Simulation summary

With r2SCAN, we obtain for Se-site P in Y$_2$TeSe [P6$_3$/mmc] (1 in 8) an electronic DOS in a window of about ±0.4 eV centered on the Fermi energy of 0.339 states/eV per atom.
With optB88-vdW, we obtain for SnInTa$_6$ [Pm$\bar{3}$] an electronic DOS in a window of about ±0.4 eV centered on the Fermi energy of 1.159 states/eV per atom.
With BEEF-vdW, we obtain for BiSn$_5$Mg$_6$ [C2/m] an electronic DOS in a window of about ±0.4 eV centered on the Fermi energy of 0.422 states/eV per atom.
Calculations on C-site Ge (next to 2 Hf, 1 Mo and 3 Zr) in MoZr$_2$HfC$_4$ [P$\bar{1}$] (1 in 16) with r2SCAN+SOC yield an electronic DOS in a window of about ±0.4 eV centered on the Fermi energy of 0.328 states/eV per atom.
With optPBE-vdW, we obtain for Sn substituting for In (site 3 of 4) in LaY2In9 [P4/mmm] (1 in 18) an electronic DOS in a window of about ±0.4 eV centered on the Fermi energy of 0.474 states/eV per atom.
Calculations on In4Ga3As2Sb5 [P1] with PBEsol yield an electronic DOS in a window of about ±0.4 eV centered on the Fermi energy of 0.512 states/eV per atom.
Calculations on MnTiLaB$_2$ [F222] with r2SCAN yield an electronic DOS in a window of about ±0.4 eV centered on the Fermi energy of 0.627 states/eV per atom, an electron spin polarization in an energy window around E$_F$ of -6.20 % and a maximum site-projected spin moment of 2.726 μB.
With HISS, we obtain for HfZr3P4 [Pm-3m] an electronic DOS in a window of about ±0.4 eV centered on the Fermi energy of 0.346 states/eV per atom.
Calculations on vanadium-site W in AlCuV [P4/nmm] (1 in 8) with PBEsol yield an electronic DOS in a window of about ±0.4 eV centered on the Fermi energy of 0.532 states/eV per atom.
Calculations on neutral antisite Sc on the Sn sublattice (7-fold site) in Sn$_2$Ir$_3$Sc$_2$ [R3m] (28-atom cell) with HSE12s yield an electronic DOS in a window of about ±0.4 eV centered on the Fermi energy of 0.327 states/eV per atom.
With HSE06, we obtain for Cu-site Pt in ZnCu$_2$AgSc$_4$ [R$\bar{3}$m] (1 in 8) an electronic DOS in a window of about ±0.4 eV centered on the Fermi energy of 0.569 states/eV per atom.
With optPBE-vdW, we obtain for Pd$_9$TaMg$_2$ [P4/mmm] an electronic DOS in a window of about ±0.4 eV centered on the Fermi energy of 0.702 states/eV per atom.
With HSE06, we obtain for SnCd$_4$S$_3$Te$_2$ [Cm] an electronic DOS in a window of about ±0.4 eV centered on the Fermi energy of 0.119 states/eV per atom.
Calculations on V2MoPd [P4/nmm] with r2SCAN-L (remark: doubtful: the average over energy may be far from the value at the Fermi level itself, and can even change the other way) yield an electronic DOS in a window of about ±0.4 eV centered on the Fermi energy of 0.856 states/eV per atom.
With HISS, we obtain for CuPtW [P4/nmm] an electronic DOS in a window of about ±0.4 eV centered on the Fermi energy of 0.269 states/eV per atom.
Calculations on gamma-AlTi with SG4 yield an electronic DOS in a window of about ±0.4 eV centered on the Fermi energy of 0.904 states/eV per atom.